Calculated properties

RuNi₂Cu in P6̄m2, hexagonal, (112̄0) surface plane, 5.1 Å slab
functional: SevenNet-l3i5 (machine-learned potential)
surface energy: 2.19 J m-2